Calculated properties

When B atoms randomly occupying interstitial sites in cubic wolfram (W) in No. 229 (6.0 for every 100 atomic sites of the perfect crystal) is calculated with GGA-PBEsol, the typical spacing from one boron atom to the closest other boron atom is 4.12 Å, the typical dNN(B→W) is 2.00 Å and the typical spacing from one tungsten atom to the closest other tungsten atom is 2.67 Å.
When amorphous Ir65B35 (melt-quenched) is calculated with GGA-PBEsol (remark: a learned potential made the glass), the representative B-to-nearest-B distance is 2.47 Å, the representative nearest-Ir distance for B atoms is 2.10 Å and the representative Ir-to-nearest-Ir distance is 2.65 Å.
We ran GGA-PBEsol on B atoms randomly occupying interstitial sites in hexagonal titanium (Ti) in No. 194 (6.2 for every 100 atomic sites of the perfect crystal) and found that its typical spacing from one boron atom to the closest other boron atom is 3.57 Å, its typical dNN(B→Ti) is 2.14 Å and its typical spacing from one titanium atom to the closest other titanium atom is 2.78 Å.